Computed values

Ti$_{2}$MoFe (P2/m, monoclinic), +2% [001] uniaxial strain
functional: PBE
mean density of states in a window of roughly ±0.2 eV centred on E$_{F}$: 1.135 states/eV per atom
average v$_{F}$: 3.091 10⁵ m/s
spin polarization near E$_{F}$: -1.57 %
largest local spin magnetic moment μ$_{spin}$: 1.085 μ_B
E(ε) − E(0): 2.212 meV atom⁻¹
uniaxial normal stress (compression negative): 2.503 GPa

hcp ruthenium (P6$_{3}$/mmc, hexagonal), ε$_{biax}$ = -0.75% in the (10-10) plane
functional: PBEsol
mean density of states in a window of roughly ±0.2 eV centred on E$_{F}$: 0.775 states/eV per atom
average v$_{F}$: 6.684 10⁵ m/s
E(ε) − E(0): 3.742 meV atom⁻¹
average of the two in-plane principal stresses (tension taken as positive): -5.828 GPa

AlB2-type yttrium diboride
functional: LDA
mean density of states in a window of roughly ±0.2 eV centred on E$_{F}$: 0.327 states/eV per atom
average v$_{F}$: 6.052 10⁵ m/s

Y$_{3}$Hf$_{3}$CoHg$_{2}$ (Amm2, orthorhombic), -0.8% [010] uniaxial strain
functional: PBE
mean density of states in a window of roughly ±0.2 eV centred on E$_{F}$: 1.264 states/eV per atom

Hf$_{2}$NbN$_{3}$ (P-3m1, trigonal), uniaxial ε_[0001] = +4.5%, ε$_{⊥}$ = 0
functional: r2SCAN+rVV10
mean density of states in a window of roughly ±0.2 eV centred on E$_{F}$: 0.327 states/eV per atom

CuSnZn2O4 (C2/m)
functional: PBE
mean density of states in a window of roughly ±0.2 eV centred on E$_{F}$: 0.212 states/eV per atom

ZrSnTe4, sheet
functional: revPBE
mean density of states in a window of roughly ±0.2 eV centred on E$_{F}$: 0.361 states/eV per atom

Fe3IrPtNi (P4mm), on the lattice of Fe3CoPtNi
functional: PBEsol
mean density of states in a window of roughly ±0.2 eV centred on E$_{F}$: 1.219 states/eV per atom
spin polarization near E$_{F}$: -24.90 %
largest local spin magnetic moment μ$_{spin}$: 2.705 μ_B

Fe6Ga2C (P4/mmm)
functional: LDA (VWN)
mean density of states in a window of roughly ±0.2 eV centred on E$_{F}$: 0.873 states/eV per atom
spin polarization near E$_{F}$: -51.45 %
largest local spin magnetic moment μ$_{spin}$: 2.107 μ_B

Ta$_{3}$MoO$_{6}$ (R3, rhombohedral)
functional: SCAN
mean density of states in a window of roughly ±0.2 eV centred on E$_{F}$: 0.540 states/eV per atom

WVO$_{4}$ (Cmmm, orthorhombic)
functional: r2SCAN+rVV10
mean density of states in a window of roughly ±0.2 eV centred on E$_{F}$: 0.538 states/eV per atom

WRuN$_{2}$ (P6$_{3}$/mmc, hexagonal)
functional: PBEsol
mean density of states in a window of roughly ±0.2 eV centred on E$_{F}$: 0.711 states/eV per atom